First-principles data

Within Boltzmann equation in r2SCAN+U, CuMnVO4 [Cmcm, No. 63] is found to have a mean phonon Γ/ω at 300 K (r2SCAN+U BTE) of 14.12 %.
Within Boltzmann equation in r2SCAN+U, Mg30FeNbO32 [P4/mmm, No. 123] is found to have a mean phonon Γ/ω at 300 K (r2SCAN+U BTE) of 0.88 %.
Within Boltzmann equation in r2SCAN+U, ZnCoFe4O8 [R3m, No. 160] (temperature: 300, grain: 50) is found to have a mean phonon Γ/ω at 300 K (r2SCAN+U BTE) of 1.89 % and a κC/(κP + κC) at T = 300 K (r2SCAN+U phonon BTE) of 2.91 %.
HfVO4 [P2/c, No. 13] (temperature: 300, grain: 20) was studied in Boltzmann equation in r2SCAN+U, where its mean phonon Γ/ω at 300 K (r2SCAN+U BTE) equals 1.94 % and its κC/(κP + κC) at T = 300 K (r2SCAN+U phonon BTE) equals 5.24 %.